diamond-cubic Ge, molybdenum substitutional, at the measured lattice, charge 0, spin 1, about Td symmetry, nucleus: Ge with 3 Ge at 2.45 Å and 1 Mo at 2.49 Å, 2.49 Å from the atom with the most spin, mean of 4 alike by DD-PBE0 on HSE06 geometries (remark: the isotropic part lacks core polarization) => isotropic ⁷³Ge hyperfine coupling a 13.7 MHz, axial ⁷³Ge hyperfine coupling b (A∥ = a + 2b) 0.76 MHz